Calculations on rutile (O2Ti) (+1.8% shear strain between [110] and [001]) with hybrid DFT (HSE06) yield a computed smallest direct gap of 3.307 eV. In the lab, unstrained O2Ti (rutile, P42/mnm) shows a smallest direct gap of 3.2 eV.

Calculations on WMoS3Te (space group P3m1) (+3% biaxial strain in the (0001) plane) with PET-MAD-S 1.6+D3(BJ) (machine-learned potential) yield a lowest optical phonon at the zone centre (negative if imaginary) of 25.46 cm⁻¹.

With GLLB-SC, we obtain for ordered Mo0.5W0.5Te2 (space group P-6m2, #187) a computed band gap of 1.12 eV.

With DFT (PBEsol), we obtain for HfNb2O8V (space group Cmmm, #65) (-0.8% uniaxial strain along [001]) a longest distance from O to its first shell of neighbours of 2.068 Å and a mean transverse strain of 0.260 %.